| Crystal | Space group | Theory | E_f [eV/atom] |
|---|---|---|---|
| InGa₃Te₄I₄ | #1 | optPBE-vdW | -0.56 |